First-principles data

According to MACE-MPA-0 (machine-learned potential), Mg2SeTe (R3m) has a shear modulus (VRH average) of 14.58 GPa, a Young's modulus E in the Hill approximation of 39.30 GPa, a single-crystal elastic constant C11 of 66.64 GPa, a single-crystal elastic constant C12 of 31.99 GPa, a single-crystal elastic constant C13 of 28.97 GPa and a single-crystal elastic constant C33 of 73.35 GPa.